Calculated properties

r2SCAN+rVV10 gives TmOCl in R-3m a nearest-neighbour Tm–O distance of 2.21 angstrom and a nearest-neighbour Tm–Cl distance of 2.74 angstrom.

r2SCAN gives GaIn4Pt in I4_1/amd, No. 141 a C_abs/V of a small sphere in water (400–700 nm) of 9.2 μm²/μm³ and a C_abs/V of a small sphere in water (700–1350 nm) of 4.4 μm²/μm³.